* amorphous In-Ga-Zn oxide (In:Ga:Zn = 10:1:1), O atom (bonded to 3 In and 1 Zn; 3.52 Å from the defect) at an O vacancy (charge +2; the missing O was bonded to 3 In and 1 Zn; nearest metals Zn at 2.1 Å, In at 2.2 Å, In at 2.3 Å, In at 2.3 Å and Ga at 3.4 Å): r2SCAN (remark: not checked against measurements; a learned potential made the glass; without the cell's charged background, about 0.2 eV higher per unit of positive charge; with the core hole its sign may differ) initial-state O 1s core-level binding energy shift relative to the O average in the defect-free film 0.11 eV, initial-state O 1s core-level binding energy shift relative to the same atom in the defect-free structure -0.06 eV
* amorphous oxide of In and Zn in the atomic ratio 5:1, O atom (neighbours In at 2.15 Å (which has 5 O), In at 2.19 Å (5 O), In at 2.23 Å (5 O), In at 2.62 Å (5 O); 1.94 Å from the defect) at an O vacancy (charge 0; the missing O was bonded to 4 In; nearest metals In at 2.0 Å, In at 2.1 Å, In at 2.3 Å, In at 2.4 Å and In at 3.5 Å): r2SCAN (remark: not checked against measurements; a learned potential made the glass; it may ionize in a larger cell; with the core hole its sign may differ) initial-state O 1s core-level binding energy shift relative to the O average in the defect-free film 0.55 eV, initial-state O 1s core-level binding energy shift relative to the same atom in the defect-free structure 0.87 eV
* amorphous In-Ga-Zn-O (In:Ga:Zn = 2:1:1), O atom (neighbours Ga at 1.92 Å (which has 4 O), In at 2.11 Å (5 O), In at 2.17 Å (5 O), In at 2.27 Å (6 O)), melt-quench model no. 5, without defects: r2SCAN (remark: not checked against measurements; a learned potential made the glass) initial-state O 1s core-level binding energy shift relative to the O average in the defect-free film 0.62 eV
* a-InGaZnO$_4$, O atom (bonded to 3 Ga; 3.82 Å from the defect) at an O vacancy (charge 0; the missing O was bonded to 2 In and 1 Zn; nearest metals In at 1.8 Å, In at 1.8 Å, Zn at 2.9 Å, Zn at 3.4 Å and Ga at 3.6 Å): r2SCAN (remark: not checked against measurements; a learned potential made the glass; with the core hole its sign may differ) initial-state O 1s core-level binding energy shift relative to the O average in the defect-free film 0.86 eV, initial-state O 1s core-level binding energy shift relative to the same atom in the defect-free structure 0.14 eV
* amorphous In-Ga-Zn-O (In:Ga:Zn = 3:1:2), O atom (bonded to 3 In and 1 Zn; 3.50 Å from the defect) at interstitial H (charge -1; as H on metal; nearest metals Zn at 1.7 Å, In at 2.0 Å, Ga at 2.9 Å, Zn at 2.9 Å and Zn at 3.2 Å): r2SCAN (remark: not checked against measurements; a learned potential made the glass; usually not the lowest form at this charge; without the cell's charged background, about 0.2 eV higher per unit of positive charge; with the core hole its sign may differ) initial-state O 1s core-level binding energy shift relative to the O average in the defect-free film -0.03 eV, initial-state O 1s core-level binding energy shift relative to the same atom in the defect-free structure 0.05 eV
* amorphous In-Ga-Zn-O (In:Ga:Zn = 1:1:4), O atom (bonded to 1 In and 3 Zn; 3.48 Å from the defect) at interstitial H (charge -1; as H on metal; nearest metals Ga at 1.6 Å, Zn at 2.6 Å, Zn at 2.9 Å, Zn at 3.0 Å and Zn at 3.0 Å): r2SCAN (remark: not checked against measurements; a learned potential made the glass; usually not the lowest form at this charge; without the cell's charged background, about 0.2 eV higher per unit of positive charge; with the core hole its sign may differ) initial-state O 1s core-level binding energy shift relative to the O average in the defect-free film -0.24 eV, initial-state O 1s core-level binding energy shift relative to the same atom in the defect-free structure -0.01 eV
* amorphous Ga-Zn oxide (Ga:Zn = 1:2), O atom (bonded to 1 Ga and 3 Zn; 3.30 Å from the defect) at an O vacancy (charge +2; the missing O was bonded to 4 Zn; nearest metals Zn at 2.1 Å, Zn at 2.4 Å, Zn at 2.5 Å, Zn at 2.9 Å and Ga at 3.0 Å): r2SCAN (remark: not checked against measurements; a learned potential made the glass; includes a lasting rearrangement of the glass; without the cell's charged background, about 0.2 eV higher per unit of positive charge; with the core hole its sign may differ) initial-state O 1s core-level binding energy shift relative to the O average in the defect-free film 0.20 eV, initial-state O 1s core-level binding energy shift relative to the same atom in the defect-free structure 0.03 eV
* amorphous oxide of In and Ga in the atomic ratio 1:1, O atom (bonded to 2 In and 1 Ga; 3.46 Å from the defect) at interstitial H (charge -1; as H on metal; nearest metals In at 1.7 Å, In at 2.0 Å, Ga at 3.2 Å, Ga at 3.5 Å and In at 3.5 Å): r2SCAN (remark: not checked against measurements; a learned potential made the glass; usually not the lowest form at this charge; includes a lasting rearrangement of the glass; without the cell's charged background, about 0.2 eV higher per unit of positive charge; with the core hole its sign may differ) initial-state O 1s core-level binding energy shift relative to the O average in the defect-free film -0.18 eV, initial-state O 1s core-level binding energy shift relative to the same atom in the defect-free structure 0.20 eV
* a-Ga$_2$O$_3$, O atom (bonded to 3 Ga; 3.13 Å from the defect) at interstitial H (charge -1; as a hydroxyl; nearest metals Ga at 2.3 Å, Ga at 2.5 Å, Ga at 2.6 Å, Ga at 2.9 Å and Ga at 3.2 Å): r2SCAN (remark: not checked against measurements; a learned potential made the glass; metals trap two of the electrons, and in HSE06 such forms are almost never as stable as charge +1; includes a lasting rearrangement of the glass; without the cell's charged background, about 0.2 eV higher per unit of positive charge; with the core hole its sign may differ) initial-state O 1s core-level binding energy shift relative to the O average in the defect-free film 0.44 eV, initial-state O 1s core-level binding energy shift relative to the same atom in the defect-free structure 0.06 eV
* amorphous In-Ga-Zn-O (In:Ga:Zn = 2:3:1), O atom (bonded to 2 In and 2 Ga; 3.25 Å from the defect) at an O vacancy (charge +2; the missing O was bonded to 1 In, 1 Ga and 1 Zn; nearest metals In at 2.8 Å, Zn at 2.9 Å, Ga at 3.1 Å, In at 3.3 Å and Ga at 3.5 Å): r2SCAN (remark: not checked against measurements; a learned potential made the glass; includes a lasting rearrangement of the glass; without the cell's charged background, about 0.2 eV higher per unit of positive charge; with the core hole its sign may differ) initial-state O 1s core-level binding energy shift relative to the O average in the defect-free film 0.23 eV, initial-state O 1s core-level binding energy shift relative to the same atom in the defect-free structure 0.03 eV
* amorphous In-Ga-Zn-O (In:Ga:Zn = 1:1:2), O atom (bonded to 2 In and 2 Zn; 3.17 Å from the defect) at an O vacancy (charge 0; the missing O was bonded to 2 In and 2 Zn; nearest metals Zn at 1.7 Å, In at 1.7 Å, In at 2.3 Å, Zn at 3.0 Å and Ga at 3.5 Å): r2SCAN (remark: not checked against measurements; a learned potential made the glass; the structure isn't a minimum in HSE06; with the core hole its sign may differ) initial-state O 1s core-level binding energy shift relative to the O average in the defect-free film 0.08 eV, initial-state O 1s core-level binding energy shift relative to the same atom in the defect-free structure 0.01 eV
* amorphous In-Ga-Zn-O (In:Ga:Zn = 5:1:6), O atom (bonded to 2 In and 2 Zn; 3.88 Å from the defect) at an O vacancy (charge +2; the missing O was bonded to 1 In and 3 Zn; nearest metals Zn at 2.0 Å, In at 2.3 Å, Zn at 2.4 Å, Zn at 2.5 Å and In at 3.6 Å): r2SCAN (remark: not checked against measurements; a learned potential made the glass; without the cell's charged background, about 0.2 eV higher per unit of positive charge; with the core hole its sign may differ) initial-state O 1s core-level binding energy shift relative to the O average in the defect-free film -0.06 eV, initial-state O 1s core-level binding energy shift relative to the same atom in the defect-free structure 0.22 eV